## Th5Ge4As (Immm)
r²SCAN results
G-modulus: 53 GPa
modulus of elasticity in tension: 135 GPa

## Bi₂Se₂S (Pnma)
r²SCAN results
electronic contribution to the dielectric constant from r2SCAN: 14.20

## Sc₆TeO₁₂ (R3̄)
r²SCAN results
phonon thermal conductivity κ_ph in the direction where it is highest, from the Boltzmann equation with r2SCAN at room temperature: 9.27 W/(m K)

## Pt₃GaB(022̄1) surface (R32)
r²SCAN results
work function Φ: 5.2 eV

## AuCu3-type UIr₃
r²SCAN results
theoretical density: 20.68 g cm⁻³
signed distance to the hull of all other phases (positive above): -110 meV per atom
energy of cohesion: 7.38 eV/atom
density of states at the Fermi level: 0.97 per eV per atom

## Fe₂Sc₂S₅ (Cmc2₁)
r²SCAN results
atomic volume: 17 Å^3/atom

## WCoB(112) surface (Pnma), spin-restricted
r²SCAN results
surface energy γ: 3.5 J/m^2

## Ag₂CdSiSeS₃ (Cm)
strained cells' stresses (r2SCAN) results
longitudinal elastic modulus (AMSET input): 81 GPa

## Pd₅GeSb(101) surface (P4/mmm)
r²SCAN results
surface energy γ: 1.2 J/m^2

## KNbO₂(SeO₄)·H₂O (P2₁/c)
r²SCAN results
κ_lat along the a axis at room temperature from the phonon Boltzmann equation in r2SCAN: 1.26 W/(m K)
lattice thermal conductivity along the b axis at room temperature (BTE, r2SCAN): 1.30 W/(m K)
lattice thermal conductivity κ_L in the c direction at room temperature from the phonon BTE with the r2SCAN functional: 1.29 W/(m K)
Λ at κ_cum/κ_L = 0.5 (r2SCAN phonon BTE, 300 K): 10.7 nm
κ_L (avg., isotopically pure, 300 K, r2SCAN-BTE): 1.23 W/(m K)
four-phonon scattering rate of heat-carrying phonons normalized to their total rate at room temperature (Boltzmann equation, r2SCAN functional): 25.0 %

## delafossite copper(I) gallium oxide
strained cells' levels (r2SCAN, without spin-orbit coupling) results
conduction-band deformation potential: 7.6 eV

## YMgGa (P6̄2m)
r²SCAN results
G-modulus: 54 GPa
modulus of elasticity in tension: 126 GPa

## Bi₆NbO₁₂ (R3̄), gap: HSE06
r2SCAN, with independent particles results
thickness needed to block 193 nm light to OD 3: 75 nm
refractive index n of the film at 193 nm: 2.16
film extinction coefficient at 193 nm: 1.41

## YAl₃Cl₁₂(101̄0) surface (P3₁12)
r2SCAN+rVV10 results
surface energy γ: 0.1 J/m^2

## NdPd₂Sn₂(103) surface (P4/nmm)
r²SCAN results
surface energy γ: 1.0 J/m^2

## RbMn₂Te₄ (P2/m)
r²SCAN results
remark: the magnetic order is undecided
maximum magnetic moment on an individual atom: 3.97 Bohr magnetons
volume magnetization μ_0M: 0.34 T
magnitude of the spin polarisation P at the Fermi energy: 90 %
energy gain of the FM state over the most stable alternative spin configuration: 2 meV per magnetic atom

## Mo₃Si₄ (I4/mmm)
r²SCAN results
signed distance to the hull of all other phases (positive above): 250 meV per atom
energy of cohesion: 5.28 eV/atom
density of states at the Fermi level: 0.63 per eV per atom

## Sc₄Pt₃Al₁₆ (P4/mmm)
r²SCAN results
G-modulus: 58 GPa
modulus of elasticity in tension: 149 GPa

## BaNi₂F₆ (Pnma)
r²SCAN results
E_form: -2.9 eV/atom

## CsAgCl₄ (C2/c)
r2SCAN+rVV10 results
E_form: -1.2 eV/atom

## HfSe₂S(201) surface (P2₁/m)
r2SCAN+rVV10 results
remark: perhaps lowered by a distortion
surface energy γ: 0.4 J/m^2

## YScS₂ (R3̄m)
r²SCAN results
Fermi-surface variation of the superconducting energy gap Δ calculated with r2SCAN: 57 %
ξ_clean (r²SCAN): 94 nm
clean-limit London penetration depth (r2SCAN): 42 nm
λ⟨ω²⟩ (r2SCAN): 279 meV²
logarithmic moment ω_log of the Eliashberg spectral function at the r2SCAN level: 15.6 meV
defect-free depairing current density j_dp: 61.17 MA/cm²

## fcc thorium
r²SCAN results
E_form: 0.0 eV/atom

## Ti₄O₃N (Pm3̄m)
r²SCAN results
maximum magnetic moment on an individual atom: 0.73 Bohr magnetons
volume magnetization μ_0M: 0.04 T
magnitude of the spin polarisation P at the Fermi energy: 1 %